Calculated properties

Compound  Symmetry  System  Method  Calculated band gap [eV]
RuCo2Ni2Al5  R3m  -  HSE  0.0
Na2ScBiSe2S2  P2/m  +1.5% biaxial strain in the (001) plane, other dimensions held  vdW-DF-cx  1.7
SbOBr  P4/nmm  -  rev-vdW-DF2+SOC  1.5
C10H8Br2Cl2N2Pd  P-1  -  PBEsol+DMFT  2.5